Mg7In12Ga [R-3, rhombohedral] was studied in r²SCAN, where its plasma energy equals 5.73 eV, its √⟨v_F²⟩ equals 8.55 ×10⁵ m/s, its bulk resistivity × electron mean free path equals 13.6 ×10⁻¹⁶ Ω m², its ω_p,min equals 5.23 eV, its maximum plasma energy ħω_p equals 5.97 eV and its resistivity–mean free path product along the best axis equals 12.9 ×10⁻¹⁶ Ω m².
VB3 [R-3m, rhombohedral] was studied in r²SCAN, where its maximum ρλ over the transport axes equals 36.3 ×10⁻¹⁶ Ω m².
La3Co7Pt2 [R-3m, rhombohedral] was studied in r²SCAN, where its V/N equals 16.8 Å3/atom.
Nb14VW [P4/mmm] was studied in r²SCAN, where its formation energy per atom equals 0.00 eV atom⁻¹.